## Ru (space group P63/mmc), Pt on Ru's site at the top of the slip by 1/3[1-100] on (0001)
PBEsol on r²SCAN geometries results
remark: not checked against measurements; the reference site may not be converged
E_seg at the site nearest the fault plane, negative for binding: -0.334 eV

## ionizing collision of an electron with a free MoF2Cl molecule producing MoF2 + Cl⁺ + 2e
CCSD(T)//ωB97X-D3(BJ) results
remark: not checked against measurements
thermochemical onset at 0 K: 17.02 eV

## amorphous SiO2 with 4.1 OH per nm², bis(cyclopentadienyl)ruthenium adsorbed on a full inhibitor layer of trimethoxy(propyl)silane (bound by Si(nPr)(OMe)3 + H* → SiC5H13O2* + CH4O; 2.8 per nm²), 1.45 nm² cell
transition-state theory on HSE06-D3(BJ)//r²SCAN+rVV10 results
remark: not checked against measurements; one patch of a glass that a learned potential made; the slab has a lower form; with estimated vibrations
Arrhenius activation energy of molecular desorption at 250 °C: 0.43 eV
log10(k_des/s⁻¹) for molecular desorption at 150 °C: 11.1
log10(k_des/s⁻¹) for molecular desorption at 250 °C: 12.1
log10(k_des/s⁻¹) for molecular desorption at 350 °C: 12.8

## non-crystalline Si3N4 with 4.3 surface NH2 and 4.3 surface NH per square nanometer, reaction [C5H9O2]* + MoO2Cl2 → Cl* + [C5H9O2]MoO2Cl at a full inhibitor layer of pivalic acid (bound by tBuCOOH + NH2* → C5H9O2* + NH3; 3.4 per nm²), A = 1.16 nm² per cell
r²SCAN+rVV10 results
remark: an unconfirmed saddle; one patch of a glass that a learned potential made; the slab has a lower form
Bader charge of the reacting Si atom at the transition state: 3.07 e
Bader charge of the reacting O atom at the transition state: -1.27 e
Bader charge of the reacting Mo atom at the transition state: 2.55 e
Bader charge of the reacting Cl atom at the transition state: -0.58 e

## InGaZnO4 (amorphous, low density, 5.24 g/cm³), O atom (bonded to 1 In and 2 Zn; to 2 In and 2 Zn without the defect; 1.67 Å from the defect) at interstitial H (charge -1; as a hydroxyl; nearest metals Ga at 2.5 Å, Zn at 2.5 Å, In at 2.7 Å, Zn at 3.0 Å and In at 3.1 Å)
LAK on r²SCAN geometries results
remark: such values missed their lab check; a learned potential made the glass; it may ionize in a larger cell; metals trap two of the electrons, and in HSE06 such forms are almost never as stable as charge +1; includes a lasting rearrangement of the glass
¹⁷O C_Q: 2.30 MHz

## AlMe3 adsorbed on Si(111), with one OH on each top Si atom, coverage 0.87 per nm², intact
HSE06-D3//r²SCAN+rVV10 results
remark: not checked against measurements; an idealized termination; counts from the monomer, though the vapour can be largely dimers
binding energy to the surface (negative if bound): -1.15 eV

## N vacancy near the interface of Si3N4 on polar Al0.25Ga0.75N surfaces, 0.8 Å into the Al0.25Ga0.75N from interface 2 (N-face (000-1) Al0.25Ga0.75N against Si3N4), site bonded to 3 Ga + 1 Si
HSE06 results
remark: one site in one model
net spin polarization N↑ − N↓ in charge state -3: 0.00 μ_B
shortest Si-Ga distance across the vacancy in charge state -3: 2.30 angstrom

## Li–Hg pair (neutral atoms, isolated), collision: head-on, energy: CM frame, electronic state: lowest found
scalar-relativistic LDA results
remark: not checked against measurements
distance of closest approach r0 at E = 1 eV: 1.919 angstrom
distance of closest approach r0 at E = 3 eV: 1.666 angstrom
distance of closest approach r0 at E = 10 eV: 1.339 angstrom
distance of closest approach r0 at E = 30 eV: 1.055 angstrom
distance of closest approach r0 at E = 100 eV: 0.775 angstrom
distance of closest approach r0 at E = 300 eV: 0.552 angstrom

## aqueous cleavage of the Si-H bond of Si(OSiH3)(SiH3)(OH)-H (a cluster model of silicon with oxygen) by OH⁻, explicit solvation by 3 further H2O, 1 mol dm⁻³ etchant, by an associative mechanism
PBE0-D3(BJ)/SMD//B3LYP-D4 results
remark: this method missed its lab check; in ωB97M-V/SMD it lies below a neighboring minimum, so is no barrier from that side
relative Gibbs energy of the third transition state (hydrogen transfer, 25 °C, separated reactants = 0): 3.8 kJ mol⁻¹

## hydroxylated bixbyite In2O3(111), OH_br density = 3.4 nm⁻² (br = bridging), reaction O-H* + ZnMe2 → O-ZnMe* + CH4 (first ligand exchange), A = 1.78 nm² per surface cell
transition-state theory on HSE06-D3(BJ)//r²SCAN+rVV10 results
remark: r2SCAN+rVV10 missed its lab check on barriers
log10 of the gas-surface reaction rate in s⁻¹ per free site at a reactant gas pressure of 1 Torr and 300 °C: 4.6
log10 of the gas-surface reaction rate in s⁻¹ per free site at a reactant gas pressure of 1 Torr and 400 °C: 4.3
log10 of the rate constant in s⁻¹ from an intermediate at 100 °C: 1.8
log10 of the rate constant in s⁻¹ from an intermediate at 200 °C: 4.3
log10 of the rate constant in s⁻¹ from an intermediate at 300 °C: 5.8
log10 of the rate constant in s⁻¹ from an intermediate at 400 °C: 7.0

## interstitial C at the coincidence interface of B20 CoSi(001) with N-terminated TiN(111), one solute atom per 1.15 nm², matched at 6:15 surface cells, rotated by 0°, TiN strained by 1.5% and -2.4%
r²SCAN results
remark: not checked against measurements; an idealized interface, with no sites tried inside the TiN; may not be fully relaxed; the host has moments that may be an artifact; the interface was relaxed in a higher electronic state
E_seg at the most stable site, relative to a bulk CoSi interstitial site (negative = bound): -3.95 eV

## gas-phase ion-pair formation e⁻ + 2-C4F8 → CF3CFCFCF2⁺ + F⁻ + e⁻, parent molecule: (E)-octafluoro-2-butene
B2GP-PLYP-D3(BJ)//ωB97X-D3(BJ) results
remark: not checked against measurements
thermochemical onset at 0 K: 9.81 eV

## acac* + N2H4* → Hacac* + NH2NH* on Rh(211), Hacac: acetylacetone (enol), acac: acetylacetonate
r²SCAN+rVV10//rev-vdW-DF2 results
remark: not checked against measurements; the slab's lower magnetic state isn't used
reaction energy for separately adsorbed reactants and products: -0.12 eV

## Ge dangling bond (backed by two O and one Ge) with added H near the interface of GeO2 on Ge(001) (model 2), z = 1.2 Å into amorphous GeO2, with z = 0 at interface 1
r²SCAN results
remark: one site in one model; this method missed its lab check
Ge-H bond distance, charge state 0: 1.525 angstrom
Ge-H stretch harmonic vibrational frequency in the 0 charge state: 2135 cm⁻¹
anharmonic ν(Ge-H), q = 0: 2068 cm⁻¹
harmonic Ge-D bond-stretching wavenumber, charge state q = 0: 1521 cm⁻¹
anharmonic Ge-deuterium stretching vibrational frequency in the 0 charge state: 1487 cm⁻¹

## bare (111) face of copper, inhibitor layer of 3-hexyne (bound by hexyne → C6H9* + ½ H2), A = 1.48 nm² per cell
rev-vdW-DF2//r²SCAN+rVV10 results
remark: r2SCAN+rVV10 missed its lab check on layers' densities and losses
saturation coverage θ_sat (filled until no sites remain or further molecules gain over 0.7 eV less than the first): 2.7 molecules per nm²

## gas-phase reaction TeH(NHMe) → Te + MeNH2
transition-state theory on ωB97M(2)//PBE0-D3(BJ) results
remark: not checked against measurements; the products need a change of spin
log10(k∞/s⁻¹) at 200 °C: -3.4
log10(k∞/s⁻¹) at 300 °C: -0.5
log10(k∞/s⁻¹) at 400 °C: 1.5

## H2* → 2 H* on (CH3)3CN-precovered Mo(110) (1.7 (CH3)3CN/nm²), in-plane cell area 1.75 nm²
harmonic transition-state theory on rev-vdW-DF2 results
remark: this method missed its lab check on clean surfaces' barriers
common logarithm of the rate constant of the back reaction in s⁻¹ per site, at 300 °C and unit coverages: 3.8
common logarithm of the reaction probability per surface collision from the gas phase at 300 °C, layer blocking not included: 0.0

## polar orthorhombic (Pca21) ZrO2 with Ce on 6.25% of the cation sites, clamped to the polar phase's (001) plane at -2% biaxial strain, in its own lowest orientation, one quasi-random Zr30Ce2O64 cell
LDA results
remark: not checked against measurements
smallest pseudocubic lattice constant: 4.942 angstrom
middle pseudocubic lattice parameter: 5.124 angstrom
longest pseudocubic lattice parameter: 5.252 angstrom

## one Hf atom on free-standing monolayer 1H-MoSe2 with one Mo vacancy, at its deepest site
r²SCAN+rVV10 results
vertical distance from the sheet midplane: 0.00 angstrom
Bader charge on the Hf atom: 1.87 e
Hirshfeld magnetic moment of Hf: 0.17 μ_B
net spin magnetization: 2 μ_B
d_min(Hf–Se): 2.61 angstrom
d_min(Hf–Mo): 3.31 angstrom

## wurtzite ZnO (space group P63mc), Ni on Zn's site, charge +1, spin 3/2, about C3v symmetry, nucleus: Zn with 4 O at 1.95 to 2.04 Å, 3.22 Å from the atom with the most spin, mean of 3 alike
r²SCAN on HSE06 geometries results
remark: the isotropic part lacks core polarization
isotropic hyperfine coupling constant of ⁶⁷Zn: -1.17 MHz
⁶⁷Zn anisotropic hyperfine constant b (A∥ = a + 2b): 0.26 MHz

## V–Ge pair (neutral atoms, isolated), best candidate found for the electronic ground state
scalar-relativistic r²SCAN results
highest occupied one-electron energy level at an internuclear separation of 1.2 Å: -3.93 eV
highest occupied one-electron energy level at an internuclear separation of 1.3 Å: -3.61 eV
highest occupied one-electron energy level at an internuclear separation of 1.4 Å: -3.84 eV
highest occupied one-electron energy level at an internuclear separation of 1.5 Å: -4.22 eV
highest occupied one-electron energy level at an internuclear separation of 1.6 Å: -4.40 eV
highest occupied one-electron energy level at an internuclear separation of 1.8 Å: -4.63 eV

## amorphous HfO2 with 6.7 OH per nm², reaction [C2H3O2]* + Hf(OtBu)4 → OtBu* + [C2H3O2]Hf(OtBu)3* (Hf(OtBu)4 = tetrakis(tert-butoxo)hafnium) at a full inhibitor layer of acetic acid (bound by AcOH + OH* → C2H3O2* + H2O; 6.7 per nm²), 1.19 nm² cell, gas at 10 Pa
transition-state theory on r²SCAN+rVV10 results
remark: not checked against measurements; crowded by its periodic images; from a constrained structure, not a true saddle; one patch of a glass that a learned potential made; other bonds change too; the product can fall back, so it assumes a further step that takes 1 s; with estimated vibrations
log10 of the net turnover frequency in s⁻¹ at 150 °C, neglecting competing reactions: -30.7
log10 of the net turnover frequency in s⁻¹ at 250 °C, neglecting competing reactions: -28.9
log10 of the net turnover frequency in s⁻¹ at 350 °C, neglecting competing reactions: -27.7

## N_O defect in a-In-Ga-Zn-O with a cation ratio of In:Ga:Zn = 2:3:1, site: O, original bonds: O–Ga 1.85 Å, O–Ga 2.02 Å, O–In 2.09 Å
HSE06 results
remark: a learned potential made the glass; not checked against measurements, and a related check on crystals missed; the RPA puts such levels lower in energy; one site in one model; includes a lasting rearrangement of the glass
(+1/-1) charge transition level below the CBM: 0.58 eV

## gas-phase dissociative electron attachment e⁻ + BH(NMe2)2 → B(NMe2)2 + H⁻
PBE0-D3(BJ)//ωB97X-D3(BJ) results
remark: not checked against measurements
thermochemical onset at 0 K: 3.73 eV

## cyclo-[CH(Si)CHCHCHCH] on Si-terminated NbSi2(10-12)
rev-vdW-DF2 results
nearest-neighbor distance from adsorbate Si to surface Si: 2.44 angstrom
nearest surface Nb distance from adsorbate Si: 2.63 angstrom
nearest surface Si distance from adsorbate C: 2.04 angstrom
d_Si–C of the adsorbed species: 1.93 angstrom
d_max(C-C) within the adsorbate: 1.56 angstrom

## L12 ZnPt3
PBEsol + Boltzmann transport with electron-phonon scattering results
remark: the same calculation in r2SCAN missed its lab check
intrinsic (phonon-limited) resistivity ρ at 295 K: 13.3 micro-ohm cm
EMFP at 295 K (ρλ product / phonon-limited resistivity): 5.06 nm

## CH3C adlayer on the W(110) surface, in-plane cell area 1.14 nm²
rev-vdW-DF2 results
Φ at 7.0 adsorbates per nm²: 3.92 eV
mean net charge per adsorbate from Bader analysis, coverage 7.0 per nm²: -0.93 e
Φ at 8.8 adsorbates per nm²: 3.98 eV
mean net charge per adsorbate from Bader analysis, coverage 8.8 per nm²: -0.89 e
Φ at 9.7 adsorbates per nm²: 3.91 eV
mean net charge per adsorbate from Bader analysis, coverage 9.7 per nm²: -0.88 e

## dissociation of an isolated TiHCl molecule into TiCl and H⁻ upon capture of a free electron
r²SCAN-D4//ωB97X-D3(BJ) results
remark: not checked against measurements
thermochemical onset at 0 K: 2.00 eV

## amorphous multicomponent oxide with In, Ga and Zn cations in a mole ratio of 5:1:6, In atom (bonded to 6 O at 2.14 to 2.34 Å), non-defective cell, melt-quench realization 3
HSE06 on r²SCAN geometries results
remark: such values missed their lab check, which had only other elements; a learned potential made the glass
C_Q(¹¹⁵In): -47 MHz

## dissociation of an isolated CrOF molecule into CrF and O⁻ upon capture of a free electron
PBE0-D3(BJ)//ωB97X-D3(BJ) results
remark: not checked against measurements
thermochemical onset at 0 K: 3.43 eV

## a free-standing (100) film of 6 cation layers cut from monoclinic (P21/c) Hf0.5Zr0.5O2, Hf and Zr in alternate planes, with 2 H2O taken up on each face per 27 Å² cell
one-shot HSE06 on r²SCAN+rVV10 orbitals and geometries results
remark: the same calculation in r2SCAN+rVV10 missed its lab check
γ_surf (mean of both faces, relative to the crystal and free H2O at 0 K): -0.02 J/m2
adsorption energy per H2O relative to the bare film (negative if favorable): -1.487 eV

## LaRe2Si2 (space group Imma), r2SCAN structure, axes a < b < c
r²SCAN + spin-orbit coupling + Boltzmann transport with a constant mean free path results
remark: the same calculation in r2SCAN missed its lab check; a component's sign depends on the scattering that is assumed; so anisotropic that a polycrystal's value can lie far from the mean
ordinary Hall coefficient R0 at 295 K in a weak field parallel to a (negative for electron-like carriers): 0.656 ×10⁻¹⁰ m³/C
weak-field ordinary Hall coefficient at 295 K with the magnetic field along the b axis: 2.50 ×10⁻¹⁰ m³/C
weak-field ordinary Hall constant at 295 K for a c-axis field (positive if hole-like): -2.02 ×10⁻¹⁰ m³/C
orientationally averaged weak-field ordinary Hall coefficient at 295 K: 0.379 ×10⁻¹⁰ m³/C